With rev-vdW-DF2 on r2SCAN+rVV10 geometries, we obtain for one N2 molecule on free-standing monolayer h-BN with a ten-atom hole (two fused rings) whose 8 rim atoms each carry one H (the relaxed defect's two sides differ, and one is called the upper) (remark: r2SCAN+rVV10 missed its lab check on the few such cases measured; partly strain, at r2SCAN+rVV10's lattice constant) a permeation transition-state energy relative to the gas phase of 0.151 eV and a barrier to pass through the sheet from its physisorption well on the upper side of 0.26 eV.
With rev-vdW-DF2 on r2SCAN+rVV10 geometries, we obtain for one molecule of H2O on a freestanding graphene monolayer missing two fused six-membered rings (10 atoms), with one hydrogen atom on each of the 8 pore-edge atoms (remark: r2SCAN+rVV10 missed its lab check on the few such cases measured; partly strain, at r2SCAN+rVV10's lattice constant; only a gas that has settled in a well meets a barrier) a permeation transition-state energy relative to the gas phase of -0.052 eV.